1. interstitial H near the a-HfO$_2$/a-InGa$_3$Zn$_2$O$_8$ interface, 0.2 Å into the amorphous InGa3Zn2O8 from interface 1, bonded to 1 O at charge +1, bonded to 1 Hf + 1 Zn at charge -1: DFT (r2SCAN) (remark: one site in one model; one charge is only metastable; the same calculation in HSE06 missed its lab check) transition level above valence band of amorphous InGa3Zn2O8 (+1/0) 4.70 eV, transition level above valence band of amorphous InGa3Zn2O8 (+1/-1) 3.11 eV
2. an O vacancy near the interface of amorphous Al2O3 on amorphous InGa3Zn2O8, 5.2 Å into the amorphous Al2O3 from interface 1, at a site bonded to 4 Al: HISS (remark: one site in one model; one charge is only metastable; a lower structure may be missing; the same calculation in HSE06 missed its lab check) transition level above valence band of amorphous InGa3Zn2O8 (+2/+1) 4.31 eV, transition level above valence band of amorphous InGa3Zn2O8 (+2/0) 4.32 eV